compound & system & theory & remark & E$_{a}$,app (from the gas-phase reactant) [eV] \\
\hline
N$_{2}$H$_{4}$(ads) → NH$_{2}$NH(ads) + H(ads) on Mo(110) at a (CH$_{3}$)$_{3}$CN precoverage of 2.9 nm⁻² & supercell area of 1.75 nm² & optB88-vdW//rev-vdW-DF2 & the same calculation in rev-vdW-DF2 missed its lab check on clean surfaces' barriers; any barrier to entering the layer is left out & -0.61 \\
RhCl(PF₃)₂(a) → Rh(PF₃)₂(a) + Cl(a) on the Rh(211) surface with a preadsorbed aluminum density of 5.6 atoms/nm² & 1.78 nm² cell & optB88-vdW//rev-vdW-DF2 & the same calculation in rev-vdW-DF2 missed its lab check on clean surfaces' barriers & -3.89 \\
HCOOH(ads) → HCOO(ads) + H(ads) on Ru(0001) at a CO precoverage of 5.9 nm⁻² & supercell area of 1.02 nm² & optB88-vdW//rev-vdW-DF2 & the same calculation in rev-vdW-DF2 missed its lab check on clean surfaces' barriers; any barrier to entering the layer is left out & -0.58 \\